DFT (PBEsol) predicts that hexagonal NaAcTe₂ [P6₃/mmc, no. 194] has a ΔHf of -1.33 eV/atom. hybrid DFT (HSE06) predicts that InAl2P2As [I-4m2] has a ΔHf of -0.55 eV/atom. GAM gives trigonal InGa₃NSb₃ [P3m1, no. 156] a ΔHf of 0.23 eV/atom. TM predicts that rhombohedral Cd₃Be₂S₄Te [R3m, no. 160] (remark: doubtful: it includes the strain energy of another functional's geometry) has a ΔHf of -0.58 eV/atom. hybrid DFT (HSE06) gives Ag5Cu [Pmmm] a ΔHf of 0.04 eV/atom. DFT (r2SCAN) gives hexagonal BaAlInO₄ [P6₃, no. 173] a ΔHf of -2.64 eV/atom. DFT (r2SCAN) gives Cd2Mg3ZnS6 [P1] a ΔHf of -1.27 eV/atom. Measurements on PbO2 (tetragonal, P42/mnm) find a formation enthalpy of -277 kJ/mol, or -0.957 eV/atom. DFT (r2SCAN) predicts that fluorite-type PbO₂ has a ΔHf of -0.85 eV/atom. r²SCAN+SOC gives trigonal SrMgCu₂Ag₂ [P3̄m1, no. 164] a ΔHf of -0.08 eV/atom. SevenNet-l3i5 (machine-learned potential) predicts that cubic Rb₂PdCuCl₆ [Fm3̄m, no. 225] has a ΔHf of -1.14 eV/atom. DFT (PBEsol) predicts that Hg3SSe2 [C2/c] has a ΔHf of -0.14 eV/atom. DFT (r2SCAN) gives monoclinic Au₂HgSiS₃Te [Cm, no. 8] a ΔHf of -0.22 eV/atom. DFT (r2SCAN) predicts that KLaO2 [R3m] has a ΔHf of -2.88 eV/atom. DFT (PBEsol) predicts that trigonal Pt₂AgS₃ [P3̄m1, no. 164] has a ΔHf of -0.36 eV/atom. hybrid DFT (HSE06) gives cubic ordered TlCd₀.₅Zn₀.₅F₃ [Fm3̄m, no. 225] a ΔHf of -2.17 eV/atom. MACE-MPA-0 (machine-learned potential) predicts that orthorhombic SrPbHf₂O₆ [Imm2, no. 44] has a ΔHf of -3.15 eV/atom.